Calculated properties

With HSE06, we obtain for Mn2FeCoAl8 (I4/mmm) (remark: doubtful) an energy of mixing from MnFeAl4 and MnCoAl4 in the P4/mmm structure of 7.952 meV/atom.